DFT results

formula; system; theory; remark; result
interstitial oxygen near the interface of SiO2 with Si0.5Ge0.5(001) pseudomorphically strained to Si; 0.3 Å from interface 1 in a-SiO2, bonded to 2 Si for q = 0 and to 2 Si for q = -2; HISS; "one site in one model; its rebonding leaves an atom further out short of a bond; the same calculation in HSE06 missed its lab check"; spacing of the (q/q−1) and (q+1/q) charge transition levels, U_eff = ε(q/q−1) − ε(q+1/q), at q = -1 -2.75 eV
MoCp(CO)2(NO) adsorbed on Mo(110) precovered with 6.8 O per nm²; 1.75 nm² cell; rev-vdW-DF2; an adsorbed state may be short-lived; "adsorbate net charge from Bader charge analysis -2.59 e; adsorbate-induced work function change -0.55 eV; highest harmonic wavenumber of the adsorbate 3157 1/cm"